rev-vdW-DF2 run on clean Mo(110), band of the umbrella of CH3 bonded to two Mo and Pt (mixed with the umbrella of CH3 bonded to Pt; 2 modes per cell) at the reacting site after the step Pt(MeCp)Me3 → Pt(MeCp)Me2* + Me*, 1.1 nm² cell (remark: not checked against measurements; other bonds also changed, which the equation doesn't show; the product may have lower forms) finished: infrared intensity per cell for polarization perpendicular to the surface = 3.2 km/mol
RPBE//r2SCAN+rVV10 run on clean Pt(111), reaction C5H5* + H* → CpH (ligand's removal by adsorbed hydrogen; following CpH → C5H5* + H*), 1.07 nm² cell (remark: not checked against measurements; its electronic state is in doubt) finished: E_a = 0.80 eV, E_a,rev (from adsorbed products) = 0.86 eV, overall kinetic barrier for reaction and desorption (largest cumulative climb between any state and a later one) = 0.80 eV
r2SCAN+rVV10 run on a single Fe adatom on bare TaC(100) (remark: this method missed its lab check on barriers) finished: minimum activation energy for surface diffusion by hopping = 0.455 eV
BEEF-vdW on rev-vdW-DF2 geometries run on unpassivated (10-10) face of wurtzite ZnO, ordered monolayer of the carboxylic acid C13H23F3O2 (R-COOH → RCOO* + H*, R = 12,12,12-trifluorododecyl, H* on a surface anion) (remark: this kind of calculation missed its lab check) finished: most favourable monolayer density in terms of energy per molecule (of 2.39, 2.98 and 3.98) = 2.98 molecules/nm²